Computed values

According to the Bethe-Salpeter equation (on r2SCAN's bands), tantalum tungsten oxide (Ta<sub>12</sub>WO<sub>33</sub>) (No. 5) has a binding energy of the lowest singlet exciton by the Bethe-Salpeter equation of 0.770 eV, a separation of the lowest singlet from the first that isn't dark of 646 meV and a height of the lowest singlet exciton above the lowest triplet of 7.2 meV. According to the Bethe-Salpeter equation (on r2SCAN's bands), NbAs<sub>3</sub>O<sub>8</sub> (No. 7) has a binding energy of the lowest singlet exciton by the Bethe-Salpeter equation of 0.473 eV, a height of the lowest singlet exciton above the lowest triplet of 103.3 meV, a separation of the lowest singlet from the first that isn't dark of 0.000 meV and a height of the first bright exciton above the lowest singlet of 281 meV. According to the Bethe-Salpeter equation (on r2SCAN's bands), Ca<sub>4</sub>Al<sub>2</sub>Si<sub>2</sub>O<sub>11</sub> (No. 15) has a binding energy of the lowest singlet exciton by the Bethe-Salpeter equation of 0.646 eV, a separation of the lowest singlet from the first that isn't dark of 0.000 meV and a height of the lowest singlet exciton above the lowest triplet of 22.1 meV. At the the Bethe-Salpeter equation (on r2SCAN's bands) level, orthorhombic calcium hafnium oxide (gap: HSE06) shows a binding energy of the lowest singlet exciton by the Bethe-Salpeter equation of 0.557 eV, a height of the first bright exciton above the lowest singlet of 0.000 meV, a separation of the lowest singlet from the first that isn't dark of 0.000 meV, a total oscillator strength of the first bright exciton of 1.41 per nm³, a best-polarised oscillator strength of the first bright exciton of 4.2 per nm³ and a height of the lowest singlet exciton above the lowest triplet of 55.2 meV.